Simulation summary

Compound	Symmetry	Method	Remark	Energy of formation [eV/atom]
Gd3InO	Pm-3m	MACE-MPA-0 (machine-learned potential)	-	-1.5
Mn6CoNi	P-6m2	RPA@PBEsol	doubtful: it includes the strain energy of another functional's geometry	0.1
InGaWO6	P-31c	HSE06	-	-1.9
Sn4SeS5Te2	P1	r2SCAN+D3(BJ)	-	-0.4
Zn2Fe3Ge	R-3m	PBEsol	-	0.0
TiTaMoCo	F-43m	MACE-MPA-0 (machine-learned potential)	-	-0.2
NaLi2AcP2	P-3m1	HSE06	-	-1.0
Al4N3P	Cm	HSE06	doubtful: it includes the strain energy of another functional's geometry	-1.0
Sc4Sb2PTe	P4/mmm	HSE06	-	-1.2
InGaAl5Sb7	R3m	PBEsol	-	-0.1
Ti2W2Cu3	P3m1	LDA	doubtful: it includes the strain energy of another functional's geometry	0.0
Mo3Co4Ni5	P4/mmm	MACE-MPA-0 (machine-learned potential)	-	0.0